Formula & Case & Theory & Remark & Result \\
\hline
Mn diffusion along the coincidence interface of Ru(0001) with Ti-terminated TiN(111) & matched at 16:13 surface cells, rotated by 13.9°, TiN strained by 0.3% and 0.3% & r2SCAN & this method missed its lab check; an idealized interface & Em of the substitutional Mn–Ru vacancy pair along [2-1-10] 2.41 eV; Em of the substitutional Mn–Ru vacancy pair along [01-10] 2.41 eV; migration energy of the Mn interstitial or interstitialcy along [2-1-10] 1.45 eV; migration energy of the Mn interstitial or interstitialcy along [01-10] 1.45 eV \\
manganese diffusing through bulk ruthenium & - & RPBE & the same calculation in r2SCAN missed its lab check & Em of the substitutional Mn–Ru vacancy pair 1.98 eV \\